Calculated properties

Ni4TiZrSi4 [Cmmm]
functional: HSE
average DOS within approximately ±0.4 eV of the Fermi level: 0.444 states/eV per atom
Hill shear modulus: 79.06 GPa
Young's modulus (Voigt–Reuss–Hill average): 207.4 GPa
highest Γ-point phonon frequency of the simulation cell: 520.7 cm^-1
formation energy referenced to the I4/mmm phases of ZrNi2Si2 and TiNi2Si2: 11.74 meV per atom
isotropic Poisson ratio (VRH): 0.311

Bi3AlGa2 [Pmm2]
functional: MGGAC
average DOS within approximately ±0.4 eV of the Fermi level: 0.047 states/eV per atom

Pt3Pd3La4Ca2 [I4/mmm]
functional: r²SCAN
average DOS within approximately ±0.4 eV of the Fermi level: 0.530 states/eV per atom

Ti6CN5 [R32]
functional: GGA-PBEsol
average DOS within approximately ±0.4 eV of the Fermi level: 0.714 states/eV per atom
spin polarisation of the electronic states near the Fermi level: 15.62 %
Hill shear modulus: 144.8 GPa
Young's modulus (Voigt–Reuss–Hill average): 367.8 GPa
elastic modulus C11: 502.0 GPa
elastic modulus C12: 158.4 GPa

ScYSb [P4/nmm]
functional: HSE
average DOS within approximately ±0.4 eV of the Fermi level: 0.620 states/eV per atom

In3ZnRh4V4 [I4mm]
functional: optPBE-vdW
remark: doubtful
average DOS within approximately ±0.4 eV of the Fermi level: 0.818 states/eV per atom

Mg8Cu2AlZn [P422]
functional: HSE
average DOS within approximately ±0.4 eV of the Fermi level: 0.316 states/eV per atom
highest Γ-point phonon frequency of the simulation cell: 296.3 cm^-1
formation energy referenced to the I422 phases of Mg4CuZn and Mg4CuAl: 1.060 meV per atom

ScLu3B8 [P6/mmm], +2% biaxial strain in the (11-20) plane, other dimensions held
functional: HSE
average DOS within approximately ±0.4 eV of the Fermi level: 0.227 states/eV per atom
E(ε) − E(0): 12.85 meV per atom
mean in-plane stress σ_∥ (positive = tensile): 8.984 GPa

Au5Sn [R32]
functional: AM05
average DOS within approximately ±0.4 eV of the Fermi level: 0.273 states/eV per atom

AlHf2TaB8 [P6/mmm], on the lattice of TaNb2AlB8
functional: r²SCAN
average DOS within approximately ±0.4 eV of the Fermi level: 0.161 states/eV per atom

ScYCa4Te6 [C2/m]
functional: HSE
average DOS within approximately ±0.4 eV of the Fermi level: 0.354 states/eV per atom

AsO [P-1]
functional: rVV10
average DOS within approximately ±0.4 eV of the Fermi level: 0.138 states/eV per atom
highest Γ-point phonon frequency of the simulation cell: 525.0 cm^-1

Cr3Si-type PtTa3
functional: optB86b-vdW
average DOS within approximately ±0.4 eV of the Fermi level: 1.008 states/eV per atom

Nb2Zr [Fmmm]
functional: AM05
average DOS within approximately ±0.4 eV of the Fermi level: 1.381 states/eV per atom

Ni3RuSi8 [Pm-3m], +2.4% biaxial strain in the (001) plane
functional: TPSS
average DOS within approximately ±0.4 eV of the Fermi level: 0.247 states/eV per atom

Hg3Sc6CdMg2 [Cmmm]
functional: WC
average DOS within approximately ±0.4 eV of the Fermi level: 1.018 states/eV per atom

Al4Cu4Mo3V [I4mm], at 4 GPa
functional: r²SCAN
average DOS within approximately ±0.4 eV of the Fermi level: 0.442 states/eV per atom

V2IrRh5 [I4/mmm]
functional: LDA
average DOS within approximately ±0.4 eV of the Fermi level: 0.748 states/eV per atom

NbCrVC3 [C2]
functional: LDA
average DOS within approximately ±0.4 eV of the Fermi level: 0.749 states/eV per atom
spin polarisation of the electronic states near the Fermi level: 6.22 %
largest atomic spin magnetic moment: 0.318 Bohr magnetons

Pt2NiCr5N2 [I4/mmm]
functional: GGA-PBEsol
remark: doubtful
average DOS within approximately ±0.4 eV of the Fermi level: 1.060 states/eV per atom
spin polarisation of the electronic states near the Fermi level: 17.00 %
Hill shear modulus: 135.3 GPa
Young's modulus (Voigt–Reuss–Hill average): 341.9 GPa
highest Γ-point phonon frequency of the simulation cell: 686.2 cm^-1
largest atomic spin magnetic moment: 1.421 Bohr magnetons

In2Ti6ON [Fm-3m]
functional: LDA (VWN)
average DOS within approximately ±0.4 eV of the Fermi level: 1.225 states/eV per atom
largest atomic spin magnetic moment: 0.000 Bohr magnetons

Ti3AsN2 [P6_3/mmc]
functional: HISS+SOC
average DOS within approximately ±0.4 eV of the Fermi level: 0.414 states/eV per atom

Al8N5P3 [P3m1], on the lattice of Ga8N5P3
functional: BEEF-vdW
average DOS within approximately ±0.4 eV of the Fermi level: 0.034 states/eV per atom

Rh4Ti2SiGe [Cmmm]
functional: LDA (VWN)
average DOS within approximately ±0.4 eV of the Fermi level: 0.564 states/eV per atom